{"formula": "β-antimony(III,V) oxide", "sg": "No. 15", "case": "(001) facet, 9.1 Å film", "measured": "bulk SbO2 (phase not stated): optical gap = 2.95 eV (UV spectroscopy)", "xc": "DFT-LDA", "theoretical band gap [eV]": 0.0}
{"formula": "triclinic Zr3Se2S4", "sg": "No. 2", "case": "freestanding sheet, 2 layers", "xc": "HSE06@PBE", "theoretical band gap [eV]": 1.8}